Computed values

DFT (r2SCAN) predicts that trigonal PtAu2In4Al2 (P-3m1) has a net magnetic moment μ of 0.0 μB/atom.
DFT (r2SCAN) gives tetragonal AcRu2Ga2 (I4/mmm) a V/N of 20 Å^3/atom.
DFT (r2SCAN) gives orthorhombic Gd4BiAuO4 (Cmmm) an E_f of -2.8 eV/atom.
r2SCAN+U gives monoclinic MgVSi2O6 (C2/c) a mass density of 3.41 g/cm^3 and an energy above the convex hull of competing phases of 21 meV/atom.
DFT (r2SCAN) gives orthorhombic MoCoBe (Cmcm) a compression modulus of 221 GPa.
hybrid DFT (HSE06) predicts that orthorhombic RbSn3As3 (Cmc21) has a calculated lowest direct bandgap of 1.45 eV.
r2SCAN+rVV10 gives rhombohedral Tl2SnTe2 (R-3m) a mass density of 7.78 g/cm^3, an energy above the convex hull of competing phases of 20 meV/atom and a cohesive energy (E_coh) of 2.94 eV/atom.
r2SCAN+rVV10 predicts that orthorhombic SnICl (Pmn21) has a V/N of 32 Å^3/atom.
DFT (r2SCAN) predicts that tetragonal SrMgTiO4 (P4/nmm) has a mass density of 4.44 g/cm^3, an energy above the convex hull of competing phases of 71 meV/atom and a cohesive energy (E_coh) of 6.04 eV/atom.
DFT (r2SCAN) predicts that rhombohedral TlHgF3 (R3m) has a calculated bandgap energy of 2.6 eV.
DFT (PBE) gives Fe2Pd3Pt3 (Pmmm) a largest site-resolved magnetic moment of 3.33 Bohr magnetons, a net magnetization of 0.00 T, an absolute spin polarisation at the Fermi level of 0.0 % and an energy of the lowest non-ferromagnetic order relative to the ferromagnetic state of -31 meV per magnetic atom.
DFT (r2SCAN) gives monoclinic La2CuPtO6 (P21/c) an E_f of -2.3 eV/atom.
an optimally tuned hybrid (PBE-based) gives LiBO2 (Pna21) an offset of the lowest direct gap above the band gap, calculated with the optimally tuned hybrid of 0.34 eV, an optimally tuned short-range exact-exchange fraction of 35.8 % and a spread Ω of the Wannier function used in the optimal tuning of 1.84 Å².
r2SCAN+rVV10 predicts that tetragonal BaMn2Bi2 (I4/mmm) has a calculated bandgap energy of 0.4 eV.
PBE+D3 predicts that triclinic (SBr3)(SO3Cl) (P-1) has a V/N of 25 Å^3/atom.
r2SCAN+U gives orthorhombic MgV2O4 (Ama2) a calculated lowest direct bandgap of 1.39 eV.
DFT (r2SCAN) predicts that triclinic Li2MnFe2O5 (P1) has a V/N of 11 Å^3/atom.
r2SCAN+rVV10 predicts that rhombohedral Ni(ClO4)2 (R-3) has an E_f of -0.2 eV/atom.
r2SCAN+rVV10 predicts that orthorhombic AgHgSI (Pmc21) has a net magnetic moment μ of 0.0 μB/atom.
DFT (r2SCAN) predicts that GdRu2P2 (I4/mmm) has a mass density of 8.87 g/cm^3, a cohesive energy (E_coh) of 5.79 eV/atom and a DOS(E_F) of 0.30 per eV per atom.
DFT (r2SCAN) gives cubic LuVOs2 (Pm-3m) a mass density of 15.88 g/cm^3, an energy above the convex hull of competing phases of 142 meV/atom, a cohesive energy (E_coh) of 6.57 eV/atom and a DOS(E_F) of 0.19 per eV per atom.
DFT (r2SCAN) gives P2TeO4F6 (Fdd2) a V/N of 17 Å^3/atom.
PBEsol+DMFT at 600 K with a fixed double counting predicts that LiV3O6 (Pnnm) (double counting: fixed, kelvin: 600) has a spectral weight on magnetic ions normalised to the total at the poorer edge of the DMFT energy gap, assigned 0 if there is no gap or a broad band sets it of 0.0 %.
hybrid DFT (HSE06) predicts that trigonal Cs2HgSn (P3121) has a calculated lowest direct bandgap of 0.79 eV.